First-principles data

formula & symmetry & system & functional & remark & result \\
\hline
TaNbC$_2$ & No. 8 & - & TPSS & - & density of states within about 0.4 eV of the Fermi energy 0.332 states/eV per atom \\
SnGeSb$_4$Se$_8$ & No. 10 & - & rSCAN & - & density of states within about 0.4 eV of the Fermi energy 0.384 states/eV per atom \\
W$_3$NbS$_4$Te$_4$ & No. 6 & - & r²SCAN+D3(BJ) & - & density of states within about 0.4 eV of the Fermi energy 0.322 states/eV per atom \\
TaMo$_5$N$_6$ & No. 12 & -1.2% uniaxial strain along [010] & PBEsol & - & density of states within about 0.4 eV of the Fermi energy 0.429 states/eV per atom; energy relative to the unstrained structure 2.217 meV per atom; axial stress under uniaxial loading (tensile positive) -5.930 GPa \\
SrLa$_2$Sn$_3$O$_9$ & No. 164 & - & PBEsol & - & density of states within about 0.4 eV of the Fermi energy 0.425 states/eV per atom \\
Nb$_2$WMoS$_8$ & No. 156 & +3% biaxial strain in the (0001) plane, other dimensions held & PBE+D3(BJ) & doubtful & density of states within about 0.4 eV of the Fermi energy 0.364 states/eV per atom \\
ZrTa3Nb4N8 & P3m1 & at 3 GPa & PBE & - & density of states within about 0.4 eV of the Fermi energy 0.235 states/eV per atom \\
MnFePtNi$_9$ & No. 38 & +4.5% uniaxial strain along [100], other dimensions held & PBEsol & - & density of states within about 0.4 eV of the Fermi energy 1.152 states/eV per atom; spin polarisation of the electronic states near the Fermi level -45.26 %; maximum local spin moment 3.252 μ_B; energy relative to the unstrained structure 18.25 meV per atom \\
TaMo$_3$Se$_8$ & No. 44 & -1% biaxial strain in the (010) plane & PBE & doubtful & density of states within about 0.4 eV of the Fermi energy 0.277 states/eV per atom \\
In$_3$Ag$_5$O$_4$ & No. 12 & at 5 GPa & PBE & - & density of states within about 0.4 eV of the Fermi energy 0.258 states/eV per atom \\
Ti$_3$C$_2$Ge MAX phase & - & - & PBE & - & density of states within about 0.4 eV of the Fermi energy 0.310 states/eV per atom \\
WSiC$_2$ & No. 8 & -2.4% biaxial strain in the (001) plane, other dimensions held & r2SCAN & - & density of states within about 0.4 eV of the Fermi energy 0.300 states/eV per atom; energy relative to the unstrained structure 25.77 meV per atom; average in-plane normal stress (+ tensile, − compressive) -15.34 GPa \\
Zr$_5$Ge$_3$ & No. 193 & +3% uniaxial strain along [0001] & WC & - & density of states within about 0.4 eV of the Fermi energy 0.571 states/eV per atom \\
ZrCo$_6$Ge$_6$ & No. 191 & +3% biaxial strain in the (0001) plane, other dimensions held & LDA & - & density of states within about 0.4 eV of the Fermi energy 0.865 states/eV per atom \\
TaNb$_6$N$_7$ & No. 148 & at 9 GPa & PBEsol & - & density of states within about 0.4 eV of the Fermi energy 0.407 states/eV per atom \\
Zr$_5$CuPb$_3$ & No. 193 & +0.5% biaxial strain in the (0001) plane & PBE & - & density of states within about 0.4 eV of the Fermi energy 0.790 states/eV per atom; energy relative to the unstrained structure 0.839 meV per atom; average in-plane normal stress (+ tensile, − compressive) 1.140 GPa \\